[r²SCAN ΔSCF on r²SCAN+rVV10 geometries] pristine Pt(111), surface Pt atom (bonded to 9 Pt, and to C and Mo of the adsorbate; 0.1 Å above the adsorbate-free surface's top heavy atom) beside the adsorbed product of the step Mo(CO)6 → Mo(CO)5* + CO*, coverage 0.94 per nm² (remark: its lab check passed, but had no case like this; the program warned about the relaxation's electronic state; the product may have lower forms): BE(Pt 4f7/2) relative to the Fermi edge with single-line experimental calibration = 71.56 eV, XPS chemical shift of Pt 4f7/2 from the substrate component = 0.50 eV, Pt 4f7/2 BE shift from the substrate line (initial-state part only) = 0.18 eV, Pt 4f7/2 final-state shift vs. the substrate line = 0.32 eV